Task: estimate the r²SCAN+rVV10 result for Nb2 Pd1 Sn1 (Fm-3m, #225).
Answer: net magnetic moment 0.0 μB/atom

Q: What does DFT (r2SCAN) give for Fe2 Ni3 (C2/m, #12)?
A: The net magnetic moment is 1.6 μB/atom.
Measurements on Fe0.4Ni0.6 (alloy, Fm-3m) find a saturation moment per atom of 1.45 μB.

Task: estimate the DFT (r2SCAN) result for NiSbO4 (I41md).
Answer: net magnetic moment 0.2 μB/atom

Task: estimate the HSE06+D3 result for Ba1 Li2 Se4 Sn1 (Ama2, #40).
Answer: net magnetic moment 0.0 μB/atom

Q: What does r²SCAN+rVV10 give for delafossite silver gallate (R-3m, #166)?
A: The net magnetic moment is 0.0 μB/atom.

Task: estimate the DFT (r2SCAN) result for S2 Zr5 (C2/c, #15).
Answer: net magnetic moment 0.0 μB/atom

Task: estimate the r²SCAN+rVV10 result for Ge1 Pt1 Sr2 (P2_1/m, #11).
Answer: net magnetic moment 0.0 μB/atom

Q: What does r²SCAN+U give for O32 Os1 Sr16 V7 (Pmmm, #47) (remark: the magnetic order is undecided)?
A: The net magnetic moment is 0.0 μB/atom.